First-principles data

With r²SCAN+rVV10, we obtain for Mg5 supported on H-capped Si(111), with a single H atom per top-layer Si atom (lowest heaped or upright form) a shortest Mg-Mg distance within the cluster of 2.97 Å, a shortest distance to a surface H atom of 2.42 Å, a net Bader charge on the cluster of 0.39 e, a net Hirshfeld spin moment on the cluster of 0.0 μB and an adhesion energy against the free cluster frozen in this shape (positive if bound) of 0.50 eV. With DFT-PBEsol, we obtain for a 2-atom Mg cluster on bare cubic TaN(100), distorted (lowest flat-lying form) (remark: a soft, vacancy-free slab, unlike the real crystal) a shortest Mg-Mg distance within the cluster of 3.05 Å, a shortest distance to a surface N atom of 2.15 Å, a net Hirshfeld spin moment on the cluster of 0.0 μB and an adhesion energy against the free cluster frozen in this shape (positive if bound) of 2.92 eV. With DFT-PBEsol, we obtain for Mg_4 cluster on the clean Ti-terminated TiN(111) surface (lowest heaped or upright form) (remark: the slab's magnetism may be an artefact) a shortest Mg-Mg distance within the cluster of 3.01 Å, a shortest distance to a surface Ti atom of 2.82 Å, a net Bader charge on the cluster of 1.55 e, a net Hirshfeld spin moment on the cluster of 0.1 μB and an adhesion energy against the free cluster frozen in this shape (positive if bound) of 5.73 eV. Calculations on Mg_5 cluster on the clean α-Al2O3(0001) surface (lowest heaped or upright form) with r²SCAN+rVV10 yield a shortest Mg-Mg distance within the cluster of 2.94 Å, a shortest distance to a surface O atom of 2.01 Å, a net Hirshfeld spin moment on the cluster of 0.0 μB and an adhesion energy against the free cluster frozen in this shape (positive if bound) of 8.06 eV.